Compound  Case  Method  TS bond length of the new W-S bond [Å]  TS bond length of the new H-O bond [Å]  TS bond length of the new H-F bond [Å]  TS bond length of the scissile S-H bond [Å]  TS bond length of the scissile O-H bond [Å]  TS bond length of the scissile W-F bond [Å]
α-cristobalite SiO2(101) with 4.9 single silanols per nm²  reaction O-WF5* + H2S → O-WF4(SH)* + HF (co-reactant's ligand exchange; following O-H* + WF6 → O-WF5* + HF; the grafted W is bonded to one O of the surface), 1.63 nm² cell  r²SCAN+rVV10  2.52  1.07  1.22  1.84  1.12  2.19